Ag2 K2 Se1 Te1 (P4mm, tetragonal) by GGA-PBEsol => mean atomic volume 27.0 Å³/atom
copper tin oxide CuSnO$_{2}$ (P4mm, tetragonal) by PBE+D3(BJ) => mean atomic volume 15.6 Å³/atom